With rev-vdW-DF2//r2SCAN+rVV10, we obtain for the reaction Sc(PEt3)2* + 3 F* → Sc vacancy + ScF3(PEt3)2(g) at a top Sc atom (originally bonded to 5 F) on ScF3(100) at its fivefold site (1.62 nm² cell) (remark: not checked against measurements; a state may be metastable; includes a rearrangement of the surface; the vacancy's form may be peculiar to r2SCAN+rVV10) a ΔE_des of the etch product of 3.71 eV.
With ωB97M-V//r2SCAN+rVV10, we obtain for the reaction Al(N2H4)* + 3 F* → Al vacancy + AlF3(N2H4)(g) at a top Al atom (originally bonded to 6 F) on α-AlF3(01-12) at its sixfold site (1.92 nm² cell) (remark: not checked against measurements; a state may be metastable) a ΔE_des of the etch product of 6.32 eV.
With RPBE//r2SCAN+rVV10, we obtain for the reaction MgCl2(THF)2* + 2 H* (on O) → Mg vacancy holding 2 H + MgCl2(THF)2(g) at a top Mg atom (originally bonded to 5 O) on bare MgO(100) (1.41 nm² cell) (remark: not checked against measurements; a state may be metastable) a ΔE_des of the etch product of -0.06 eV.
Calculations on the reaction Zr(NH3)2* + 4 F* → Zr vacancy + ZrF4(NH3)2(g) at a top Zr atom (originally bonded to 6 F) on β-ZrF4(-111) (1.80 nm² cell) with r2SCAN+rVV10 (remark: not checked against measurements; a state may be metastable) yield a ΔE_des of the etch product of 3.10 eV.
Calculations on the reaction Sn(OH)3* + F* → Sn vacancy + SnF(OH)3(g) at a top Sn atom (originally bonded to 6 F) on (001) facet of SnF₄ (1.65 nm² cell) with HSE06-D3(BJ)//r2SCAN+rVV10 (remark: not checked against measurements) yield a ΔE_des of the etch product of 5.03 eV.
With HSE06-D3(BJ)//r2SCAN+rVV10, we obtain for the reaction GaCl3(N2H4)2* + 3 H* (on O) → Ga vacancy holding 3 H + GaCl3(N2H4)2(g) at a top Ga atom (originally bonded to 3 O) on clean (010) facet of β-Ga₂O₃ (1.37 nm² cell) (remark: not checked against measurements; a state may be metastable; the surface is metastable, as it has a lower form) a ΔE_des of the etch product of 4.20 eV.
Calculations on the reaction Zr(hfac)4* → Zr vacancy + Zr(hfac)4(g) at a top Zr atom (originally bonded to 6 F; already out on the surface, 6.4 Å from its lattice site) on fluorinated (1̄11) facet of m-ZrO₂ carrying 18.0 F per square nanometre (in a rebuilt form of the surface, 1.33 nm² cell) with r2SCAN+rVV10 (remark: not checked against measurements; crowded by its periodic images; the last uptake includes an O atom's return to its site; the surface has many rebuilt forms, and lower ones may exist; the surface is metastable, as it has a lower form) yield a ΔE_des of the etch product of 2.77 eV.
With rev-vdW-DF2//r2SCAN+rVV10, we obtain for the reaction Mn(NH2)2* → Mn vacancy + Mn(NH2)2(g) at a top Mn atom (originally bonded to 5 Cl) on (101̄4) facet of MnCl₂ (1.58 nm² cell) (remark: not checked against measurements) a ΔE_des of the etch product of 2.94 eV.
With HSE06-D3(BJ)//r2SCAN+rVV10, we obtain for the reaction NiH2* → Ni vacancy + NiH2(g) at a top Ni atom (originally bonded to 5 F) on (110) facet of NiF₂ (1.20 nm² cell) (remark: not checked against measurements; another spin state is close in energy) a ΔE_des of the etch product of 4.71 eV.
With r2SCAN+rVV10, we obtain for the reaction Al(CF3COO)2* + F* → Al vacancy + AlF(CF3COO)2(g) at a top Al atom (originally bonded to 3 F and 3 O) on fluorinated α-Al₂O₃(0001) with 10.2 F/nm² (in a rebuilt form of the surface, 1.37 nm² cell) (remark: not checked against measurements; the surface has many rebuilt forms, and lower ones may exist) a ΔE_des of the etch product of 5.96 eV.
With r2SCAN+rVV10, we obtain for the reaction La(NH2)2* + Cl* → La vacancy + LaCl(NH2)2(g) at a top La atom (originally bonded to 8 Cl) on (101̄0) facet of LaCl₃ (1.96 nm² cell) (remark: not checked against measurements) a ΔE_des of the etch product of 5.28 eV.
Calculations on the reaction Mg(THF)* + 2 F* → Mg vacancy + MgF2(THF)(g) at a top Mg atom (originally bonded to 5 F) on (110) facet of MgF₂ (1.58 nm² cell) with RPBE//r2SCAN+rVV10 (remark: not checked against measurements) yield a ΔE_des of the etch product of 3.86 eV.
With HSE06-D3(BJ)//r2SCAN+rVV10, we obtain for the reaction Ba(C2H5)2* → Ba vacancy + Ba(C2H5)2(g) at a top Ba atom (originally bonded to 7 F) on BaF2(111) (1.48 nm² cell) (remark: not checked against measurements) a ΔE_des of the etch product of 5.34 eV.
With HSE06-D3(BJ)//r2SCAN+rVV10, we obtain for the reaction CrCl* + 2 F* → Cr vacancy + CrF2Cl(g) at a top Cr atom (originally bonded to 5 F) on 5-fold site on the CrF₃(011̄2) surface (1.27 nm² cell) (remark: not checked against measurements; a state may be metastable; includes a rearrangement of the surface) a ΔE_des of the etch product of 5.82 eV.
Calculations on the reaction Sr(HCOO)* + F* → Sr vacancy + SrF(HCOO)(g) at a top Sr atom (originally bonded to 7 F) on SrF2(111) (1.29 nm² cell) with RPBE//r2SCAN+rVV10 (remark: not checked against measurements) yield a ΔE_des of the etch product of 4.34 eV.
With HSE06-D3(BJ)//r2SCAN+rVV10, we obtain for the reaction Pb(NH3)* + 2 F* → Pb vacancy + PbF2(NH3)(g) at a top Pb atom (originally bonded to 7 F) on β-PbF₂ (111) surface (1.35 nm² cell) (remark: not checked against measurements; the vacancy's form may be peculiar to r2SCAN+rVV10) a ΔE_des of the etch product of 2.87 eV.